DFT results

## a Ga dangling bond (backed by three N) with Si in place of the Ga near the interface of Al2O3 on Al0.25Ga0.75N(0001), 0.8 Å into the Al0.25Ga0.75N from interface 1, the Ga face, (0001), of Al0.25Ga0.75N against Al2O3
TASK results
remark: one site in one model; the same calculation in HSE06 missed its lab check
thermodynamic charge transition level ε(+1/0) referenced to the Al0.25Ga0.75N valence band maximum: 2.49 eV